crystal  case  method  remark  result
C15 LaNi2  r2SCAN lattice parameters and atomic positions  LAK  -  ρ₀λ product (constant mean free path approximation) 16.4 ×10⁻¹⁶ Ω m²
non-crystalline InGaZnO4 formed by cooling at 3 kelvin per picosecond  O atom (bonded to 1 In, 1 Ga and 1 Zn; 2.45 Å from the defect) at interstitial H (charge -1; as H on metal; nearest metals Ga at 1.6 Å, Zn at 1.8 Å, Zn at 2.5 Å, Ga at 2.6 Å and Zn at 2.7 Å)  DFT (r2SCAN)  not checked against measurements; a learned potential made the glass; usually not the lowest form at this charge; without the cell's charged background, about 0.2 eV higher per unit of positive charge; with the core hole its sign may differ  initial-state O 1s core-level shift (CLS) from the mean O binding energy in the defect-free film -0.35 eV; initial-state contribution to the O 1s binding energy shift, referenced to the same atom with no defect present -0.28 eV
non-crystalline In–Ga–Zn oxide with [In]:[Ga]:[Zn] = 1:1:2  9 non-hydroxyl O atoms (those within 4 Å of the defect) at interstitial H (charge -1; as a hydroxyl; nearest metals Zn at 2.3 Å, In at 2.5 Å, In at 2.8 Å, Zn at 2.8 Å and Ga at 3.1 Å)  DFT (r2SCAN)  not checked against measurements; a learned potential made the glass; it may ionize in a larger cell; metals trap two of the electrons, and in HSE06 such forms are almost never as stable as charge +1; includes a lasting rearrangement of the glass; without the cell's charged background, about 0.2 eV higher per unit of positive charge  initial-state ⟨EB(defect) − EB(no defect)⟩ for the O 1s level of the same atoms 0.12 eV
the reaction Mo(PhEt)* → Mo(cyclo[C(CHCH3)CHCHCHCHCH])* + H* on Mo(110)  PhEt: ethylbenzene  harmonic transition-state theory on optB88-vdW//rev-vdW-DF2  the same calculation in rev-vdW-DF2 missed its lab check on barriers  decadic logarithm of the forward rate coefficient in s⁻¹ at 200 °C 8.1; decadic logarithm of the forward rate coefficient in s⁻¹ at 300 °C 8.9; decadic logarithm of the forward rate coefficient in s⁻¹ at 400 °C 9.4; log10 of the reverse rate constant in s⁻¹ at 300 °C, per site at unit coverages 4.8
non-crystalline In–Ga–Zn oxide with [In]:[Ga]:[Zn] = 1:3:2  O atom (of a hydroxyl; neighbours Ga at 2.05 Å (which has 5 O), In at 2.28 Å (5 O), In at 2.34 Å (6 O); H at 0.991 Å; 0.99 Å from the defect) at interstitial H (charge +1; as a hydroxyl; nearest metals Ga at 2.4 Å, Zn at 2.6 Å, In at 2.6 Å, Ga at 2.7 Å and Zn at 2.9 Å), broadening width 1 eV, energies corrected to reproduce the experimental peak in ZnO  r²SCAN with a full core hole  such values missed their lab check; a learned potential made the glass  photon energy at which the O K-edge absorption cross section first reaches 0.25 Mb 533.39 eV; O K-edge absorption centroid position in the 528–548 eV window 539.36 eV; position of the 1st of 3 absorption peaks at the O K edge 536.5 eV; energy of the 2nd of 3 peaks in the O K-edge XANES 538.9 eV; photon energy at the 3rd of 3 O K-edge absorption maxima 541.6 eV
a-HfO2 with an OH site density of 6.7 sites/nm²  reaction O-H* + RuO4 → O-RuO3(OH)*, A = 1.19 nm² per cell  optB88-vdW//r²SCAN+rVV10  r2SCAN+rVV10 missed its lab check on barriers; one patch of a glass that a learned potential made  ΔETS (vs. separated reactants) 0.56 eV
SiBrCl2 on tetragonal MoSi2(112) with Si termination  -  RPBE//rev-vdW-DF2  the same calculation in rev-vdW-DF2 missed its lab check  energy of formation from HCl(g), SiH4(g), HBr(g) and H2(g) -2.61 eV
gaseous Mn(OH)(CO)3  name: tricarbonyl(hydroxo)manganese  binary-encounter-Bethe (BEB) theory on Hartree-Fock orbitals with an ωB97M-V threshold  not checked against measurements; its ionization threshold is unsure; Hartree-Fock's electronic state may differ from DFT's  total electron-impact ionization cross section Q_ion(10 eV) 0.101 Å²; total electron-impact ionization cross section Q_ion(12 eV) 0.294 Å²; total electron-impact ionization cross section Q_ion(15 eV) 0.861 Å²; total electron-impact ionization cross section Q_ion(20 eV) 2.38 Å²; total electron-impact ionization cross section Q_ion(30 eV) 6.12 Å²; total electron-impact ionization cross section Q_ion(50 eV) 10.1 Å²